First-principles data

YAuOS (space group P2221) / DFT-r2SCAN / C11 111 GPa / C12 43.1 GPa / C13 35.2 GPa / C22 191 GPa / C23 42.9 GPa / C33 111 GPa
GaPdMg2 (space group No. 194) / DFT-r2SCAN / ρλ figure of merit along the worst transport axis 29.5 ×10⁻¹⁶ Ω m²
PtPd3B (space group No. 71) / DFT-r2SCAN / C_abs/V of a small sphere in water (400–700 nm) 21 μm²/μm³ / C_abs/V of a small sphere in water (700–1350 nm) 4.6 μm²/μm³
Tl3Ho2ScSe6 (space group C2/m) / r²SCAN+rVV10 / hole effective mass perpendicular to the ab plane 0.15 m_e / m_h* (∥ a) 0.47 m_e / hole effective mass along [010] 0.47 m_e